Simulation summary

According to LDA, Tl2HgGeTe4(100) surface in I-42m (slab thickness = 12.5 Å) has an electron affinity of 4.75 eV.
At the r2SCAN+SOC level, the neutral Pd_{Au} defect (site 2 of 2) in PdAu6Sn in P-6m2 (24 atoms/cell) shows a density of states within about 0.4 eV of the Fermi level of 0.349 states/eV per atom.
According to r2SCAN, lutetium cobaltite perovskite(100) surface in Pnma (slab thickness = 10.8 Å) has a mean distance to the nearest neighbour of 1.940 Å, a distance between the film's outermost nuclei of 9.956 Å and a shortest distance between two atoms of 1.829 Å.
At the r2SCAN level, the P_{Si} defect (site 4 of 6) in Si11C in P-4m2 (1-in-44 replacement) shows a substitution energy of -0.03 eV.